formula; space group; case; method; remark; highest spin moment of any atom [μ_B]
AlNbO4; F-43m; P substituting for O, 1 in 16; HSE06 hybrid DFT; doubtful: differences from other cells or methods may come from unequal k-meshes, smearings or other settings; 0.354
BaReF6; R-3m; (11-20) surface, 11.2 Å film; r2SCAN+rVV10; -; 1.755